C interstitial at the asymmetric 64° (8 9̄ 1 12)/(3 2 5̄ 1̄8) grain boundary in hcp Ru, MLFF-screened site, rank 89 out of 106 counting from the most stable, areal solute concentration 0.8 atoms/nm² | PBEsol (remark: not checked against measurements) | binding energy relative to the solute's most stable bulk Ru site, negative when bound 0.46 eV